Calculated properties

crystal & system & theory & remark & result \\
\hline
Ga₂O₃ (amorphous) & H atom (neighbours Ga at 1.58 Å (which has 2 O); nearest O at 2.26 and 2.66 Å) at an O vacancy with one H 2.1 Å away (charge 0; as H on metal; the missing O was bonded to 2 Ga; the metals nearest to the vacant site are Ga at 1.2 Å, Ga at 2.2 Å, Ga at 3.2 Å, Ga at 3.5 Å and Ga at 3.5 Å) & HSE06 on r2SCAN geometries & a learned potential made the glass; this form is never the stable one in HSE06 & s contribution to the local spin moment in the PAW sphere 0.073 electrons \\
amorphous In-Ga-Zn oxide (In:Ga:Zn = 1:4:1) & O atom (neighbours Ga at 1.80 Å (which has 4 O), Ga at 1.85 Å (4 O), Ga at 2.30 Å (4 O); 2.71 Å from the defect) at an O vacancy (charge +1; the missing O was bonded to 2 Ga and 1 Zn; nearest metals Ga at 1.7 Å, Ga at 2.5 Å, Zn at 2.6 Å, Ga at 2.9 Å and Ga at 3.5 Å) & LAK on r2SCAN geometries & a learned potential made the glass; it may ionize in a larger cell; this form is never the stable one in HSE06 & s contribution to the local spin moment in the PAW sphere 0.013 electrons; on-site p spin magnetisation within the PAW radius 0.031 electrons \\